Computed values

Formula; Case; Theory; Remark; Result
Ni(CH2CHCH2)Cp adsorbed on Ni-terminated δ-Ni2Si(100) (axes b < a < c) precovered with 1.9 CH2CHCH2 per nm²; 1.05 nm² cell; r2SCAN+rVV10//rev-vdW-DF2; the same calculation in rev-vdW-DF2 missed its lab check on clean surfaces; formation energy with respect to gas-phase allyl(cyclopentadienyl)nickel -2.31 eV
bilayer of GaSe-type GaInSe2 (Se-Ga-In-Se from the bottom) midway between AbbA BaaB and AbbA CbbC stacking; registry given bottom first, anions in caps; DFT (LDA); not checked against measurements; "energy relative to AbbA BaaB stacking 15.52 meV per unit cell; vertical distance between the nearest atomic planes of adjacent layers 3.129 Å; ΔV (top vacuum − bottom vacuum) -442.1 mV"